First-principles data

RPBE-D3(0) on r2SCAN+rVV10 geometries run on lone C atom on free-standing graphene with a 90°-rotated C-C bond (Stone-Wales defect) (remark: r2SCAN+rVV10 missed the one such barrier measured; bonds of the sheet break open; changing places with one of the sheet's atoms may be far easier; partly strain, at r2SCAN+rVV10's lattice constant) finished: energy relative to the free atom (at the transition state for passing through) = -2.98 eV, energy relative to an adatom on the pristine sheet (at the transition state for passing through) = -1.84 eV
RPBE-D3(0) on r2SCAN+rVV10 geometries run on one F atom on free-standing graphene bearing a 21.8° tilt boundary built from pentagons and heptagons (remark: r2SCAN+rVV10 missed the one such barrier measured; bonds of the sheet break open; partly strain, at r2SCAN+rVV10's lattice constant) finished: energy relative to the free atom (at the transition state for passing through) = 3.04 eV, energy relative to ½ F2 (at the transition state for passing through) = 4.01 eV, energy relative to an adatom on the pristine sheet (at the transition state for passing through) = 4.57 eV